Calculated properties

formula  space group  method  result
Ag4Mg5Sr2  Immm, orthorhombic  r²SCAN  electrons per atom (filled shells, Ag 4d) 9.9; band centre from the Fermi level (filled shells, Ag 4d) -5.07 eV
Cu3RuCl2F6  C2/m  r²SCAN  nearest neighbours (Ru–F) 1.96 Å; nearest neighbours (Cu–F) 2.05 Å; nearest neighbours (Cu–Cl) 2.21 Å